Simulation summary

At the DFT (r2SCAN) level, CoMnAs2 (Pmc2_1) shows a 4p-projected electron count per As site in the occupied bands of 3.7 and an E_F-referenced center of mass of the occupied As 4p partial DOS of -4.25 eV.
According to r2SCAN+rVV10, V3InSb5 (P6/mmm) has a 3d-projected electron count per V site in the occupied bands of 4.0, an E_F-referenced center of mass of the occupied V 3d partial DOS of -1.87 eV, a 5s-projected electron count per In site in the occupied bands of 1.8, an E_F-referenced center of mass of the occupied In 5s partial DOS of -4.57 eV, a 5p-projected electron count per In site in the occupied bands of 1.1 and a 5s-projected electron count per Sb site in the occupied bands of 1.7.
At the DFT (r2SCAN) level, PaGeO4Br (C2/m) shows a 6d-projected electron count per Pa site in the occupied bands of 1.6, a centroid of the occupied Pa 6d PDOS (E_VBM = 0) of -4.16 eV, a 5f-projected electron count per Pa site in the occupied bands of 1.4, a centroid of the occupied Pa 5f PDOS (E_VBM = 0) of -2.92 eV, a 4s-projected electron count per Ge site in the occupied bands of 0.5 and a centroid of the occupied Ge 4s PDOS (E_VBM = 0) of -7.93 eV.
According to DFT (r2SCAN), SnCuLa3S7 (P6_3) has a 5d-projected electron count per La site in the occupied bands of 1.7, a 4f-projected electron count per La site in the occupied bands of 0.2, a centroid of the occupied La 4f PDOS (E_VBM = 0) of -1.57 eV, a 3d-projected electron count per Cu site in the occupied bands of 9.7, a centroid of the occupied Cu 3d PDOS (E_VBM = 0) of -1.49 eV and a 5s-projected electron count per Sn site in the occupied bands of 1.1.
At the r2SCAN+U level, UMnBaO6 (P312) shows a 5f-projected electron count per U site in the occupied bands of 2.4, a centroid of the occupied U 5f PDOS (E_VBM = 0) of -1.79 eV, a 2p-projected electron count per O site in the occupied bands of 4.8 and a centroid of the occupied O 2p PDOS (E_VBM = 0) of -2.26 eV.
At the r2SCAN+rVV10 level, Hg2OCl (C2/c) shows a 5d-projected electron count per Hg site in the occupied bands of 9.8, a centroid of the occupied Hg 5d PDOS (E_VBM = 0) of -5.64 eV, a 2p-projected electron count per O site in the occupied bands of 5.1, a centroid of the occupied O 2p PDOS (E_VBM = 0) of -2.65 eV, a 3p-projected electron count per Cl site in the occupied bands of 5.7 and a centroid of the occupied Cl 3p PDOS (E_VBM = 0) of -2.19 eV.
At the r2SCAN+rVV10 level, C11H9Cl2N3O4 (P-1) shows a 2p-projected electron count per N site in the occupied bands of 3.5, a centroid of the occupied N 2p PDOS (E_VBM = 0) of -5.73 eV, a 3p-projected electron count per Cl site in the occupied bands of 5.1 and a centroid of the occupied Cl 3p PDOS (E_VBM = 0) of -3.65 eV.
According to DFT (r2SCAN), Gd2CCl (R-3m) has a 5d-projected electron count per Gd site in the occupied bands of 2.0, an E_F-referenced center of mass of the occupied Gd 5d partial DOS of -3.10 eV, a 4f-projected electron count per Gd site in the occupied bands of 7.0, an E_F-referenced center of mass of the occupied Gd 4f partial DOS of -5.40 eV, a 2p-projected electron count per C site in the occupied bands of 3.3 and an E_F-referenced center of mass of the occupied C 2p partial DOS of -2.31 eV.